| formula | symmetry | system | functional | remark | surface energy [J/m2] |
|---|---|---|---|---|---|
| tetragonal MgHg$_{4}$STe$_{4}$ | No. 119 | (100) face, t$_{film}$ = 6.8 Å | SG4 | doubtful: it includes the strain energy of another functional's geometry | 0.2 |
| tetragonal Nb-Ni-Al compound NbNi$_{2}$Al | No. 123 | (110) face, t$_{film}$ = 17.6 Å | HSE06 | doubtful: it includes the strain energy of another functional's geometry | 2.1 |
| TiNi3Zn2 | P4/mmm | (110) surface, 5.8 Å film | PBEsol | - | 1.9 |
| orthorhombic copper platinum bismuth sulfide (CuPtBiS$_{3}$) | No. 19 | (001) face, t$_{film}$ = 18.7 Å | PET-OMat-S (machine-learned potential) | - | 0.2 |
| KLiS | P4/nmm | (100) surface, 8.5 Å film | LDA | doubtful: it includes the strain energy of another functional's geometry | 0.6 |
| Ca2CdBi2 | Cmc21 | (100) surface, 4.7 Å film | PET-OMAD-S (machine-learned potential) | - | 0.7 |
| orthorhombic barium nickel germanide (BaNiGe) | No. 62 | (010) face, t$_{film}$ = 4.2 Å | PBEsol | - | 1.1 |
| monoclinic Ag-Zn-Ga compound Ag$_{8}$Zn$_{2}$Ga | No. 12 | (110) face, t$_{film}$ = 7.8 Å | HSEsol | doubtful: it includes the strain energy of another functional's geometry | 1.2 |